DFT results

r²SCAN+rVV10//rev-vdW-DF2 gives MeCpH adsorbed on Ir(111) (MeCpH: 1-methylcyclopentadiene) (remark: the same calculation in rev-vdW-DF2 missed its lab check) an adsorption energy (negative if bound) of -2.93 eV and a formation energy (against CH4(g) and H2(g)) of 4.38 eV.
RPBE//rev-vdW-DF2 predicts that the surface reaction CH₂CHC(ads) → CHCHC(ads) + H(ads) on the Mo/N-terminated (001) plane of β-Mo₂N (remark: the program warned about an electronic state) has an activation barrier from the adsorbed reactant of 1.53 eV.
RPBE ΔSCF on r²SCAN+rVV10 geometries predicts that a Cl atom (bonded to Zr, and to 2 Ni of the surface) of intact adsorbed ZrCl4 on clean NiSi(010) (Pnma setting, b the shortest axis) (adsorbate coverage of 0.89 per nm²) (remark: not checked against measurements; the thin slab distorts; the surface is metastable, as it has a lower form; a bond of the surface opens) has a core-level Cl 2p3/2 binding-energy shift (relative to Cl bonded to Zr in gaseous ZrCl4, after adding the adsorbate-free surface's work function) of -2.13 eV.
transition-state theory on rev-vdW-DF2 gives one zinc atom adsorbed on a graphene sheet (remark: the same calculation in r2SCAN+rVV10 missed its lab check on barriers; the prefactor is assumed, and may be tenfold off; only a scale, as the barrier is under 3 kT) a rate per path of hopping in the easiest direction (25 °C) of 5.1e+12 s⁻¹, a rate per path of hopping in the easiest direction (100 °C) of 6.7e+12 s⁻¹, a rate per path of hopping in the easiest direction (250 °C) of 9.8e+12 s⁻¹ and a rate per path of hopping in the easiest direction (400 °C) of 1.3e+13 s⁻¹.
HSE06 on r²SCAN geometries gives slip by 1/6[11-2] on (111) in AlSb (F-43m) (in the glide set, under 2% compressive biaxial strain in the plane) (remark: not checked against measurements) a unstable stacking fault energy (relaxed only along the normal) of 1223 mJ/m² and a fault energy after the whole slip (relaxed only along the normal) of 21.6 mJ/m².
DFT-PBEsol predicts that the band of the Si-H stretch of SiH2 bonded to two Si (4 modes per cell) at the reacting site before the step H* + H* → H2(g) (with one atom from each of two neighbouring top atoms that aren't dimerised (SiH-H and SiH-H); each site atom also has an outer H) on H-covered Si(001)-2×1 (2.4 nm² cell) has a mean length of the stretching bonds of 1.505 Å.
PBEsol ΔSCF on r²SCAN+rVV10 geometries predicts that a surface Rh atom (bonded to 9 Rh, and to Ru of the adsorbate; level with the adsorbate-free surface's top heavy atom; one of 2 alike) beside intact adsorbed Ru(EtCp)2 on bare Rh(111) (coverage 1.01 per nm²) (remark: its lab check passed, but had no case like this; partly dissociated, with a bond stretched by over 18%) has a core-level Rh 3d5/2 binding energy (from the Fermi level, calibrated to one measured line) of 306.91 eV and a core-level Rh 3d5/2 binding-energy shift (relative to the substrate's own line) of -0.31 eV.
DLPNO-CCSD(T)/CBS//B3LYP-D4 plus ωB97M-V/SMD solvation predicts that the Ga-P hydrolysis step in acidic wet etching of GaP (modeled by the Ga(OH)₂(H₂O)-PH₂ cluster) with aqueous H₃O⁺ (with 2 extra water molecules treated explicitly, 1 mol L⁻¹ etchant, via hydrolysis) (remark: this method missed its lab check; includes the metal's uptake of water; the metal may hold too few waters) has a Gibbs energy of the reactant complex relative to the separated reactants (25 °C) of -23.8 kJ/mol, a Gibbs energy of the first transition state relative to the separated reactants (3 H transfers, 25 °C) of 47.0 kJ/mol and a Gibbs energy of the product complex relative to the separated reactants (25 °C) of -19.2 kJ/mol.
RPBE on rescaled r²SCAN geometries predicts that a self-supporting film (orientation (100), thickness 0.62 nm) of Ag (Fm3̄m) (3 ML, T = 300 K, I ∥ [011]) (remark: not checked against measurements) has a ballistic conductance per width of 7.22 G₀/nm, a ballistic conductance per cross-sectional area of 0.886 ×10¹⁵ S/m², a ratio to the bulk's ballistic conductance per area of 1.02 and a ratio to the bulk's conductivity (at the same constant relaxation time) of 0.932.
CCSD(T)//ωB97X-D3(BJ) gives the gas-phase dissociation SiOCl(OH) → SiO(OH) + Cl (remark: not checked against measurements) a bond dissociation energy at 0 K of 4.49 eV.
transition-state theory on HSE06-D3(BJ)//r²SCAN+rVV10 predicts that the reaction O-H* + SiMe3(NMe2) → O-SiMe3* + HNMe2 (SiMe3(NMe2) = (dimethylamino)trimethylsilane) on hydroxylated rutile SnO2(110), with 4.7 terminal OH and 4.7 bridging OH per nm² (1.29 nm² cell, gas at 10 Pa) (remark: r2SCAN+rVV10 missed its lab check on sticking probabilities; a lower path may exist; a lower, reacted state exists; sensitive to the slab's thickness) has a log10 of the net rate per site in s⁻¹, ignoring competing reactions (150 °C) of -3.0, a log10 of the net rate per site in s⁻¹, ignoring competing reactions (250 °C) of -2.9, a log10 of the net rate per site in s⁻¹, ignoring competing reactions (350 °C) of -2.8 and a log10 of the net rate per site in s⁻¹, ignoring competing reactions (450 °C) of -2.7.
DFT-r2SCAN predicts that the Σ5 (430)/(100)[001] asymmetric tilt grain boundary in CsCl-type NiAl has a shortest Al-Al distance of 2.54 Å, a shortest Al-Ni distance of 2.34 Å and a shortest Ni-Ni distance of 2.39 Å.